Computed values

## Zr-Pd-Au compound ZrPd6Au2 (#136)
r²SCAN results
Zr-site field-gradient asymmetry parameter: 0.25
V_zz(Au): -11.0 ×10²¹ V/m²
Au-site field-gradient asymmetry parameter: 0.01

## lanthanum platinum tin silicide La2Pt6SnSi (#59)
r²SCAN results
La-site field-gradient asymmetry parameter: 0.11

## rubidium bismuth gold chloride Rb2BiAuCl6 (#1)
r2SCAN+rVV10 results
Bi-site field-gradient asymmetry parameter: 0.69
V_zz(Au): -37.4 ×10²¹ V/m²
Au-site field-gradient asymmetry parameter: 0.15

## Mn4AuGaN2 (P-6m2)
r²SCAN results
N-site field-gradient asymmetry parameter: 0.47

## Sr-Ca-Zn compound SrCa2Zn (#71)
r²SCAN results
Sr-site field-gradient asymmetry parameter: 0.39
V_zz(Ca): 1.59 ×10²¹ V/m²
Ca-site field-gradient asymmetry parameter: 0.07

## magnesium iridium platinum boride Mg2Ir5PtB2 (#127)
r²SCAN results
B-site field-gradient asymmetry parameter: 0.21

## Gd3RhAu2In3 (P-62m)
r²SCAN results
Gd-site field-gradient asymmetry parameter: 0.15

## MnNi2PdPt (P21/m)
r²SCAN results
Pd-site field-gradient asymmetry parameter: 0.56

## La-Rh-Ir-Al compound LaRhIrAl5 (#44)
r²SCAN results
Rh-site field-gradient asymmetry parameter: 0.27

## calcium indium nitride Ca2InN2 (#12)
r²SCAN results
In-site field-gradient asymmetry parameter: 0.57

## Ni-Rh-Ir compound Ni3RhIr (#2)
r²SCAN results
Rh-site field-gradient asymmetry parameter: 0.23
V_zz(Ir): 2.76 ×10²¹ V/m²
Ir-site field-gradient asymmetry parameter: 0.33
Ir quadrupolar coupling magnitude: 54.5 MHz
highest ν_NQR(Ir): 27.7 MHz

## ThMgHg (P-62m)
r²SCAN results
Th-site field-gradient asymmetry parameter: 0.40

## Ti-Mn-Ir compound Ti3MnIr4 (#123)
r²SCAN results
Mn-site field-gradient asymmetry parameter: 0.00
V_zz(Ir): -8.64 ×10²¹ V/m²
Ir-site field-gradient asymmetry parameter: 0.94

## AuLaBaTe2S (#63)
r2SCAN+rVV10 results
Ba-site field-gradient asymmetry parameter: 0.18

## Cr2CoIr8 (C2/m)
r²SCAN results
Co-site field-gradient asymmetry parameter: 0.37

## calcium indium silicide Ca8In2Si (#71)
r²SCAN results
In-site field-gradient asymmetry parameter: 0.22
V_zz(Si): -3.05 ×10²¹ V/m²
Si-site field-gradient asymmetry parameter: 0.88